Calculated properties

InGaZnO4 with an amorphous structure, Ga atom (bonded to 4 O; 3.97 Å from the defect) at interstitial H (charge +1; as a hydroxyl; nearest metals Zn at 2.5 Å, Ga at 2.5 Å, In at 2.6 Å, Zn at 2.6 Å and In at 2.9 Å) by LAK on r²SCAN geometries (remark: such values missed their lab check; a learned potential made the glass; includes a lasting rearrangement of the glass) => nuclear quadrupole coupling constant C_Q of ⁷¹Ga -18.6 MHz